Computed values

Within r2SCAN on HSE06 geometries, La on Zr's site next to Ti on Zr's site in monoclinic ZrO2 (P21/c) (charge -2, spin 1/2, about C1 symmetry) is found to have a total lanthanum spin population of 0.00 electrons, a total oxygen spin population of 0.08 electrons, a total titanium spin population of 0.86 electrons and a total zirconium spin population of 0.05 electrons. Vanadium (V, which isn't a vacancy) on La's site in hexagonal La2O3 (P-3m1) (charge +1, spin 1/2, about Cs symmetry) was studied in r2SCAN on HSE06 geometries, where its total lanthanum spin population equals 0.02 electrons, its total oxygen spin population equals 0.05 electrons and its total vanadium spin population equals 0.93 electrons.